r²SCAN+rVV10 run on CuAlSiTe4 (space group I-4, no. 82), (110)-oriented surface finished: semilocal electron affinity = 4.35 eV, semilocal ionisation energy = 5.46 eV
r²SCAN+rVV10 run on BaHg2CdS4 (space group I222, no. 23) finished: density = 6.16 g/cm³, cohesive energy = 3.12 eV/atom
r²SCAN run on Rh2In2Sn (space group P3m1) finished: volume = 19.2 Å³/atom
r²SCAN run on NaScO2 (space group P6_3/mmc, no. 194) finished: density = 3.53 g/cm³, cohesive energy = 5.79 eV/atom